First-principles data

Sc6MgNi5 (space group Cmmm)
functional: DFT (r2SCAN)
450 nm reflectance: 42 %
550 nm reflectance: 35 %
633 nm reflectance: 36 %
650 nm reflectance: 37 %

U5Ge4 (space group P6_3/mcm)
functional: DFT (r2SCAN)
distance between the nearest uranium and germanium atoms: 2.91 Å
shortest U–U bond length: 3.00 Å

CsRb2InSb2 (space group Ibam)
functional: r2SCAN+rVV10
absolute value of eQV_zz/h at the rubidium nucleus: 17.7 MHz
highest nuclear quadrupole resonance frequency of rubidium: 9.31 MHz
principal EFG component V_zz at the In site: 0.61 ×10²¹ V/m²
electric field gradient asymmetry η at the indium nucleus: 0.26
absolute value of eQV_zz/h at the indium nucleus: 11.4 MHz
highest nuclear quadrupole resonance frequency of indium: 1.89 MHz

K2PbGeCl6 (space group R3)
functional: r2SCAN+rVV10
atomic volume: 30.2 Å3/atom

Ca5AgAu4 (space group P4/mmm)
functional: DFT (r2SCAN)
shear modulus G: 20.2 GPa
Young's modulus (Y): 53.6 GPa
Poisson's ratio (μ): 0.33
ρ: 7.66 g/cc
B: 51.8 GPa
universal anisotropy factor A_U: 0.06

BiO2 (space group R3m)
functional: hybrid DFT (HSE06)
largest sphere-integrated O moment magnitude: 0.37 Bohr magnetons

MgHgS2 (space group P-4m2)
functional: hybrid DFT (HSE06)
theoretical minimum direct band gap: 2.08 eV
theoretical energy gap including spin-orbit interaction: 2.07 eV
theoretical lowest direct energy gap with spin–orbit effects: 2.07 eV

NbNi5Cu2 (space group I4/mmm)
functional: DFT (r2SCAN)
bulk modulus: 208 GPa

AgIn4SnS8 (space group R3m)
functional: DFT (r2SCAN)
absorption cross section per unit volume of a small sphere in water from 400 to 700 nm: 2.9 μm²/μm³
absorption cross section per unit volume of a small sphere in water from 700 to 1350 nm: 2.0 μm²/μm³

C24H30N6O6S4 (space group P-1)
functional: r2SCAN+rVV10
electron DOS effective mass: 5.6 m_0
electron effective density of states (Nc) at 300 K: 3.3e+20 cm⁻³
ΔE to next CB: 0.48 eV
m_dh*: 14 m_0
effective density of states in the valence band at 300 K: 1.4e+21 cm⁻³
valence-band separation E_v1 − E_v2: 0.86 eV

orthorhombic Ag2SO4 (space group Fddd)
functional: DFT (r2SCAN)
Ag 4d orbital occupancy per atom: 9.9
centre of gravity of the occupied Ag 4d states with respect to the top of the valence band: -1.75 eV
S 3p orbital occupancy per atom: 1.2
centre of gravity of the occupied S 3p states with respect to the top of the valence band: -7.50 eV
O 2p orbital occupancy per atom: 4.9
centre of gravity of the occupied O 2p states with respect to the top of the valence band: -4.37 eV

TaNbV2Ni2 (space group Amm2)
functional: DFT (r2SCAN)
Ni 3d orbital occupancy per atom: 8.7
DOS-weighted average of E − E_F over occupied Ni 3d states: -2.56 eV